r²SCAN ΔSCF on r²SCAN+rVV10 geometries predicts that an Al atom (in AlCl2; bonded to 2 Cl, and to 2 N and Ga of the surface) of reacted AlCl3 (split into AlCl2 (on Ga and N) and Cl (on Ga)) on pristine GaN(10-10) (θ = 1.01 nm⁻²) (remark: not checked against measurements; other products may be lower) has a core-level Al 2p3/2 binding-energy shift (relative to Al bonded to 3 Cl in gaseous AlCl3) of -2.87 eV, an initial-state part of the Al 2p3/2 shift (relative to Al bonded to 3 Cl in gaseous AlCl3) of -1.06 eV and a final-state (screening) part of the Al 2p3/2 shift (relative to Al bonded to 3 Cl in gaseous AlCl3) of -1.81 eV.

HSE06 ΔSCF on r²SCAN+rVV10 geometries gives an Al atom (in C4H10Al; bonded to 2 C, and to 2 O of the surface) of reacted AlEt3 (split into C4H10Al (on Ga and O) and C2H5 (on Ga)) on clean β-Ga2O3(010) surface (θ = 0.73 nm⁻²) (remark: not checked against measurements; the surface is metastable, as it has a lower form; other products may be lower) a core-level Al 2p3/2 binding-energy shift (relative to Al bonded to 3 C in gaseous AlEt3) of 1.02 eV.

r²SCAN ΔSCF on r²SCAN+rVV10 geometries predicts that a surface Al atom (bonded to 3 O, and to Cl of the adsorbate; 0.4 Å above the adsorbate-free surface's top heavy atom; Al-O 1.71 to 1.81 Å, Al-adsorbate Cl 2.23 Å) beside intact adsorbed SnCl4 on clean (0001)-oriented α-Al2O3 surface (θ = 0.73 nm⁻²) (remark: its lab check passed, but had no case like this; partly dissociated, with a bond stretched by over 18%; at best metastable, as a reacted form is lower) has a core-level Al 2p3/2 binding-energy shift (relative to the substrate's own line) of 0.15 eV, an initial-state part of the Al 2p3/2 shift (relative to the substrate's own line) of -0.07 eV and a final-state (screening) part of the Al 2p3/2 shift (relative to the substrate's own line) of 0.22 eV.

all-electron r²SCAN ΔSCF on r²SCAN+rVV10 geometries predicts that an Al atom (bonded to Cl) of gaseous aluminium monochloride (AlCl) (isolated molecule) (remark: its lab check passed, but lacked some of these elements) has a core-level Al 2p3/2 binding-energy shift (relative to Al bonded to 3 Cl in gaseous AlCl3) of -0.80 eV.